Computed values

Formula & Symmetry & Functional & Result \\
\hline
manaksite (KNaMnSi$_4$O$_{10}$) & - & r²SCAN+U & occupation n_3p per K atom 6.0; band center ε_3p − E$_{VBM}$ of occupied K states -13.19 eV; occupation n_3d per Mn atom 5.2; band center ε_3d − E$_{VBM}$ of occupied Mn states -2.22 eV; occupation n_3p per Si atom 0.9; band center ε_3p − E$_{VBM}$ of occupied Si states -6.40 eV \\
Ni$_8$SbP$_2$ & C2/m, monoclinic & r²SCAN & occupation n_3d per Ni atom 8.9; occupied Ni 3d band center relative to the Fermi level -2.11 eV; occupation n_5s per Sb atom 1.6; occupied Sb 5s band center relative to the Fermi level -11.05 eV; occupation n_5p per Sb atom 3.7; occupied Sb 5p band center relative to the Fermi level -5.02 eV \\
TbCo9Si4 & I4/mcm & r²SCAN & occupation n_5d per Tb atom 2.3; occupied Tb 5d band center relative to the Fermi level -3.03 eV; occupation n_3d per Co atom 7.9; occupied Co 3d band center relative to the Fermi level -2.44 eV; occupation n_3p per Si atom 3.1; occupied Si 3p band center relative to the Fermi level -4.46 eV \\
MnU2N3 & Immm & r²SCAN & occupation n_2p per N atom 3.9; occupied N 2p band center relative to the Fermi level -4.38 eV \\
CaAl$_2$O$_4$ & P2$_1$/m, monoclinic & r²SCAN & occupation n_3p per Al atom 0.7; band center ε_3p − E$_{VBM}$ of occupied Al states -3.57 eV; occupation n_2p per O atom 5.2; band center ε_2p − E$_{VBM}$ of occupied O states -2.24 eV \\
TaNi$_2$P & Pnma, orthorhombic & r²SCAN & occupation n_5d per Ta atom 4.2; occupied Ta 5d band center relative to the Fermi level -3.69 eV; occupation n_3d per Ni atom 8.8; occupied Ni 3d band center relative to the Fermi level -2.59 eV; occupation n_3p per P atom 3.8; occupied P 3p band center relative to the Fermi level -6.06 eV \\
LiSr$_3$AuO$_6$ & R$\bar{3}$c, rhombohedral & r²SCAN & occupation n_5d per Au atom 8.1; band center ε_5d − E$_{VBM}$ of occupied Au states -5.40 eV; occupation n_2p per O atom 5.1; band center ε_2p − E$_{VBM}$ of occupied O states -1.55 eV \\
La2InAl & Imm2 & r²SCAN & occupation n_5p per In atom 2.1; occupied In 5p band center relative to the Fermi level -1.74 eV; occupation n_3p per Al atom 2.0; occupied Al 3p band center relative to the Fermi level -1.64 eV \\